formula & symmetry & case & method & remark & surface energy [J/m2] \\
\hline
Co16OsPt15 & P4/mmm & (111) surface & DFT-r2SCAN & - & 1.8 \\
sodium tin phosphide (NaSnP) & R3m, #160 & (0001) facet & r2SCAN+rVV10 & may be polar & 0.5 \\